{"compound": "orthorhombic Mn2VI6", "space_group": "Pnnm", "method": "hybrid DFT (HSE06)", "largest local moment [Bohr magnetons]": 4.61, "magnetization [T]": 0.00, "lowest energy among non-FM spin configurations, referenced to FM [meV per magnetic atom]": -10}
{"compound": "monoclinic CoPdO4", "space_group": "P2/c", "method": "r²SCAN+U", "largest local moment [Bohr magnetons]": 0.24, "magnetization [T]": 0.21, "magnitude of the spin polarization at the Fermi level [%]": 100, "lowest energy among non-FM spin configurations, referenced to FM [meV per magnetic atom]": 11.8}